Calculated properties

Ca2Cu3Ga4Si [#115]; r2SCAN meta-GGA; interband ε2 (0.5 eV): 62; interband ε2 (0.75 eV): 63; interband ε2 (1 eV): 30; interband ε2 (1.25 eV): 15; interband ε2 (1.5 eV): 9.4; interband ε2 (2 eV): 16